Computed values

LDA gives Y3BePS4 (P-43m) a hole mass (harmonic mean over directions) of 1.023 m_e.
mBJ predicts that ZrAl2O5 (Cmcm) has a hole mass (harmonic mean over directions) of 1.458 m_e.
PBE gives PbF2 (Fm-3m) (remark: doubtful) a hole mass (harmonic mean over directions) of 5.355 m_e.
rev-vdW-DF2 predicts that Y2Sc3GaN6 (Cm) has a hole mass (harmonic mean over directions) of 0.515 m_e.
GLLB-SC gives ScAl5N6 (R3) (+3% biaxial strain in the (11-20) plane) a hole mass (harmonic mean over directions) of 2.316 m_e.
LDA gives a sheet of PbO a hole mass (harmonic mean over directions) of 1.411 m_e.
LDA gives Zr3Si5C8 (P-4) (+1.5% isotropic strain within the (100) plane) (remark: doubtful: the gap is so narrow that the bands may be inverted) a hole mass (harmonic mean over directions) of 0.695 m_e.
PBE gives LaLuO3 (P3m1) (on the lattice of LaScO3) (remark: doubtful) a hole mass (harmonic mean over directions) of 1.149 m_e.
PBE gives ordered Sn0.25Si0.75O2 (Pmm2) (+1% uniaxial strain parallel to [001]) a hole mass (harmonic mean over directions) of 1.415 m_e, an energy relative to the unstrained cell of 1.260 meV/atom and a uniaxial stress, positive in tension of 4.533 GPa.
rSCAN predicts that ZrSiC2 (R3m) (-0.8% uniaxial strain along [0001]) has a hole mass (harmonic mean over directions) of 0.783 m_e.
LDA gives ordered AgTa0.5Nb0.5O3 (R-3) a hole mass (harmonic mean over directions) of 1.588 m_e.
LDA gives Hg5CdTe6 (C2) (+3% (001) biaxial strain, out-of-plane dimension fixed) (remark: doubtful: the gap is so narrow that the bands may be inverted) a hole mass (harmonic mean over directions) of 0.503 m_e.
GFN1-xTB (tight binding) gives GeSi2N4 (Pm) (+1.5% isotropic strain within the (100) plane) a hole mass (harmonic mean over directions) of 1.904 m_e, an energy relative to the unstrained cell of 4.771 meV/atom and a mean in-plane stress, positive in tension of 4.293 GPa.
GFN1-xTB (tight binding) gives WMo3S8 (Imm2) (+3% biaxial strain in the (010) plane) a hole mass (harmonic mean over directions) of 1.160 m_e.
PBE predicts that Zn2HfSiO6 (R3) has a hole mass (harmonic mean over directions) of 3.008 m_e.
LDA gives Mg2GeSiO6 (Cc) a hole mass (harmonic mean over directions) of 3.621 m_e.
PBEsol predicts that CdSrAsF (P4/nmm) (remark: doubtful) has a hole mass (harmonic mean over directions) of 0.297 m_e.
r²SCAN+SOC gives Hf2PbBaO6 (P4/mmm) (-2.4% (001) biaxial strain, out-of-plane dimension fixed) a hole mass (harmonic mean over directions) of 0.520 m_e, an energy relative to the unstrained cell of 24.24 meV/atom and a mean in-plane stress, positive in tension of -12.05 GPa.
PBEsol predicts that Re2AuCuO8 (I-4) (remark: doubtful) has a hole mass (harmonic mean over directions) of 2.807 m_e.
PBE predicts that ordered ScAl0.5Ga0.5Sb2 (P3m1) has a hole mass (harmonic mean over directions) of 0.226 m_e.
r²SCAN predicts that Sn3HfS8 (R-3m) (+1.5% (0001) biaxial strain, out-of-plane dimension fixed) (remark: doubtful) has a hole mass (harmonic mean over directions) of 1.120 m_e.
PBEsol+D3(BJ) predicts that ordered AlSb0.2As0.8 (R3m) has a hole mass (harmonic mean over directions) of 0.275 m_e.
PBEsol predicts that Ga2MgS2Se2 (C2) (+2.25% isotropic strain within the (001) plane) has a hole mass (harmonic mean over directions) of 0.456 m_e and a mean in-plane stress, positive in tension of 1.720 GPa.
PBEsol predicts that ordered Zr0.5Ti0.5CoSb (P-4m2) has a hole mass (harmonic mean over directions) of 1.169 m_e, a shear modulus (Hill average) of 82.13 GPa, a Young's modulus (Hill average) of 208.8 GPa, an elastic constant C11 of 259.7 GPa and an elastic constant C12 of 113.3 GPa.